When the initial uptake of tricarbonyl(trimethylenemethane)ruthenium after the inhibitor butanal (100 Pa; a layer with a one-molecule gap in each cell wherever it stays) on clean ruthenium (0001) versus OH-terminated amorphous TiO$_2$ (4.1 OH/nm²) (precursor at 10 Pa) is calculated with transition-state theory on optB88-vdW//r2SCAN+rVV10 (no better than guessing on published processes) (remark: r2SCAN+rVV10 missed its lab check on sticking probabilities; first steps on ideal surfaces, not a film's selectivity; one patch of a glass that a learned potential made; the limits are for a further step that takes 1 s or no time; this approach missed its lab check on selectivity; uptake on Ru(0001) is rough; uptake on TiO2 is rough), the lower limit of log10 of the uptake rate on Ru(0001) over that on TiO2 (350 °C) is 2.2 and the upper limit of log10 of the uptake rate on Ru(0001) over that on TiO2 (350 °C) is 4.2.
We ran r²SCAN on a Zn atom (bonded to 5 O; to 4 O without the defect; 3.02 Å from the defect) at an O vacancy (charge +2; the missing O was bonded to 1 Ga and 2 Zn; nearest metals Ga at 2.0 Å, Ga at 3.0 Å, Zn at 3.0 Å, Zn at 3.0 Å and Ga at 3.1 Å) in InGaZnO$_4$ (amorphous, quench rate = 270 K/ps) (remark: not checked against measurements; a learned potential made the glass; includes a lasting rearrangement of the glass; without the cell's charged background, about 0.2 eV higher per unit of positive charge; with the core hole its sign may differ) and found that its initial-state Zn 1s binding-energy shift (relative to its element's mean in the defect-free film) is -0.24 eV and its initial-state Zn 1s binding-energy shift (relative to the same atom without the defect) is -0.04 eV.
When wurtzite GaN doped with 50% Sc on the cation sites ((0001) film at -3% biaxial strain, one quasi-random Ga24Sc24N48 cell, lowest unconstrained path found for polarization reversal in 48 formula units) is calculated with r2SCAN+rVV10, the volume per cation site (at the transition state) is 25.31 Å³, the c/a ratio (at the transition state) is 1.654 and the calculated band gap (at the transition state) is 3.03 eV.
We ran transition-state theory on rev-vdW-DF2//r2SCAN+rVV10 on the reaction O-[C4H12NSi]* + Ru(EtCp)(dmpd) → O-Ru(EtCp)* + [C4H12NSi]dmpd (Ru(EtCp)(dmpd) = (2,4-dimethylpentadienyl)(ethylcyclopentadienyl)ruthenium) at a full inhibitor layer of bis(dimethylamino)dimethylsilane (bound by SiMe2(NMe2)2 + H* → SiC4H12N* + C2H7N; 0.7 per nm²) on methylated a-SiO$_2$ slab modeling SiOCH, bearing 2.8 Si-CH$_3$ groups and 1.4 OH groups per nm² (1.45 nm² cell, gas at 10 Pa) (remark: not checked against measurements; a higher saddle may lie on the way; one patch of a glass that a learned potential made; the slab may have a lower form; with estimated vibrations) and found that its log10 of the net rate per site in s⁻¹, ignoring competing reactions (150 °C) is -33.0, its log10 of the net rate per site in s⁻¹, ignoring competing reactions (250 °C) is -27.0 and its log10 of the net rate per site in s⁻¹, ignoring competing reactions (350 °C) is -22.8.
When H2O adsorbed on a full inhibitor layer of aniline (bound by aniline + OH* → C6H6N* + H2O; 4.5 per nm²) on amorphous Al$_2$O$_3$ surface with an OH density of 7.2 nm⁻² (1.11 nm² cell, gas at 10 Pa) is calculated with transition-state theory on optB88-vdW//r2SCAN+rVV10 (remark: r2SCAN+rVV10 missed its lab check on layers' densities and losses; one patch of a glass that a learned potential made; the slab has a lower form), the log10 of the equilibrium fractional coverage by the intact molecule, ignoring reactions (250 °C) is -4.4.
When an In atom (with a share of the trapped electrons; neighbours O at 2.12, 2.19, 2.39 and 2.42 Å; nearest metal In at 3.10 Å; 1.85 Å from the defect) at an O vacancy (charge 0; the missing O was bonded to 3 In; nearest metals In at 1.8 Å, In at 1.9 Å, In at 2.5 Å, In at 3.2 Å and Zn at 3.5 Å) in amorphous In-Ga-Zn oxide (In:Ga:Zn = 2:1:2) is calculated with HSE06 ΔSCF on r2SCAN geometries (remark: not checked against measurements; a learned potential made the glass), the core-level In 3d binding-energy shift (relative to its element's mean in the defect-free film) is -0.55 eV.
We ran LAK with a full core hole on r2SCAN geometries on an O atom (neighbours In at 2.09 Å (which has 6 O), In at 2.14 Å (5 O), In at 2.17 Å (6 O), In at 2.20 Å (5 O); 3.01 Å from the defect) at an O vacancy (charge 0; the missing O was bonded to 4 In; nearest metals In at 1.6 Å, In at 1.8 Å, In at 2.2 Å, In at 2.5 Å and In at 3.6 Å) in amorphous-phase In$_2$O$_3$ (1 eV broadening, energy scale calibrated to ZnO's measured peak) (remark: not checked against measurements; a learned potential made the glass) and found that its peak cross-section of the O K-edge absorption (1st of 3 peaks) is 0.74 Mb, its peak cross-section of the O K-edge absorption (2nd of 3 peaks) is 0.92 Mb and its peak cross-section of the O K-edge absorption (3rd of 3 peaks) is 0.33 Mb.
We ran LAK on r2SCAN geometries on an O atom (bonded to 1 In, 1 Ga and 2 Zn; 3.20 Å from the defect) at interstitial H (charge -1; as H on metal; nearest metals Zn at 1.6 Å, Zn at 1.7 Å, Zn at 2.9 Å, Ga at 3.2 Å and In at 3.5 Å) in non-crystalline In–Ga–Zn oxide with [In]:[Ga]:[Zn] = 1:1:4 (remark: such values missed their lab check; a learned potential made the glass; usually not the lowest form at this charge; includes a lasting rearrangement of the glass) and found that its quadrupole coupling C_Q of ¹⁷O is -2.10 MHz.
When the reaction CH2C(O)CHC(CH2)O* → CH2C(O)CHC(CH)O* + H* on Rh(111) precovered with 6.0 O per nm² (1.01 nm² cell) is calculated with RPBE//rev-vdW-DF2, the activation barrier from the adsorbed reactant is 1.14 eV, the reverse activation barrier from the separately adsorbed products is 0.37 eV and the energy of the transition state less that on the clean surface, both relative to the gas is 1.25 eV.
When one HCl molecule in phosphosilicate glass (PSG) with P:Si = 1:8 (Si$_{32}$P$_4$O$_{74}$ model) (at one cell's lowest site, centred 3.22 Å from the nearest atom of the undisturbed glass, closest contact H to O 1.96 Å, at rest) is calculated with r2SCAN+rVV10 (remark: the glass is a bond-switching model; for the intact gas, which may also react with the glass), the harmonic wavenumber of the guest with the glass held still (highest mode) is 2740 cm-1, the harmonic wavenumber of the guest with the glass held still (2nd highest mode) is 440 cm-1, the harmonic wavenumber of the guest with the glass held still (3rd highest mode) is 350 cm-1, the harmonic wavenumber of the guest with the glass held still (4th highest mode) is 110 cm-1, the harmonic wavenumber of the guest with the glass held still (5th highest mode) is 80 cm-1 and the harmonic wavenumber of the guest with the glass held still (6th highest mode) is 30 cm-1.
When Y-V co-doped m-ZrO$_2$ (P21/c), 9.38 cat% Y and 9.38 cat% V (stress-free, one quasi-random Zr26Y3V3O64 cell) is calculated with r²SCAN (remark: not checked against measurements), the shortest edge of the pseudocubic cell is 5.150 Å, the middle edge of the pseudocubic cell is 5.182 Å and the longest edge of the pseudocubic cell is 5.394 Å.
We ran r2SCAN on HSE06 geometries on a Ti interstitial defect (Ti$_\text{i}$) in 4H-SiC (4H polytype, charge +3, spin 1/2, about Cs symmetry, nucleus: Si with 4 C at 1.84 to 1.97 Å and 1 Ti at 2.54 Å, 2.54 Å from the atom with the most spin) (remark: a mean over unlike nuclei or directions) and found that its net spin on the atom (in its Voronoi cell) is 0.019 electrons.
We ran r2SCAN-D4/SMD//B3LYP-D4 with 12 explicit outer waters on the aqueous equilibrium [Zr(OH)4(H2O)2] + C2H5NO2 ⇌ [Zr(C2H4NO2)(OH)3(H2O)] + 2 H2O (ligand, in any protonation state: glycinate) (remark: not checked against measurements, and ωB97M-V/SMD's mean absolute error on binding constants is 1.8 log units) and found that its log10 of the equilibrium constant at 25 °C is -0.4.
We ran r2SCAN with HSE06 band edges on a Rh-on-Mg substitution (Rh$_\text{Mg}$) in MgO (Fm$\bar{3}$m) (with the pure elements as reservoirs) (remark: not checked against measurements) and found that its formation energy with Fermi level in mid gap is 5.30 eV and its most stable charge with Fermi level in mid gap is 1 e.
We ran r2SCAN+rVV10 on the reaction N(surface) + 3/2 F2(g) → 3 F(surface) + 1/2 N2(g) on rearranged, initially bare β-Si$_3$N$_4$(0001) with 1.3 N/nm² each replaced by 3 F (1.50 nm² cell) (remark: not checked against measurements; a rebuilt layer, which a real surface needn't reach; its edge-sharing tetrahedra may be unusually reactive) and found that its mean reaction energy (from zero up to this coverage) is -16.35 eV.
When Mg on Al's site at the threading edge (a-type) dislocation in AlN (P6$_3$mc) (Burgers vector 1/3⟨11-20⟩, line along [0001], glide plane (1-100), core structure: 4 ring, one defect per 10.0 Å of line) is calculated with r²SCAN, the distance from Mg to its nearest atom (at the core, charge -1) is 2.19 Å, the Löwdin charge of Mg (at the core, charge -1) is 1.65 e, the distance of its best site from the core's centre (charge -1) is 0.3 Å and the excess Voronoi volume of its best site in the clean core (charge -1) is 8.5 %.